DFT results

tetragonal SrZn2Ge2(1 0 0) surface (P4/nmm, no. 129), 6.5 Å thick film; HSE12s (remark: doubtful); density of states within about 0.2 eV of the Fermi level 0.381 states/eV per atom
orthorhombic Cu2InSn (Pmmn, no. 59); r2SCAN meta-GGA; formation energy 0.00 eV per atom
hexagonal Mg15Mn (P-6m2, no. 187), Zn dopant on a Mg site (Zn_Mg) (site 2 of 5), 1 in every 30 substituted; HSE06 hybrid DFT; density of states within about 0.4 eV of the Fermi level 0.344 states/eV per atom; spin polarisation near the Fermi level -6.09 %; net spin moment of the cell 8.85 μB; largest spin moment on one atom 4.655 μB
orthorhombic copper germanium telluride (Cu2GeTe3) (Fdd2, no. 43), neutral Cu vacancy defect (Vac_Cu) (site 2 of 3), calculated in a cell of 24 atoms; r2SCAN meta-GGA; mean outward shift of the defect site's first shell of neighbours -0.114 Å; largest shift of a host atom 0.132 Å